Simulation summary

With rev-vdW-DF2, we obtain for the dissociation of adsorbed Ta(CH3O)2 into adsorbed Ta(CH3O) and CH3O on the Al-terminated Al3Ta(110) surface (remark: the saddle has no imaginary mode on a rigid slab; an earlier saddle may be higher) a transition-state Ta–O bond length for the bond being broken of 3.03 Å, a net QTAIM charge on the adsorbate in the transition state of -1.44 e and a ZPE correction to Ea,fwd of 0.00 eV.
With rev-vdW-DF2, we obtain for the reaction Ta(CH3O)2N* + H* → Ta(CH3O)N* + CH3OH* on N-terminated ε-TaN(10-11) (remark: the saddle is only one stage's, and another may be higher; DFT didn't follow the whole path) a transition-state Ta–O bond length for the bond being broken of 2.25 Å, an O–H distance in the transition state, forming bond of 1.19 Å, a ν‡ (magnitude of the imaginary frequency, fixed slab) of 1026 cm⁻¹, a net QTAIM charge on the adsorbate in the transition state of -0.24 e and a ZPE correction to Ea,fwd of -0.09 eV.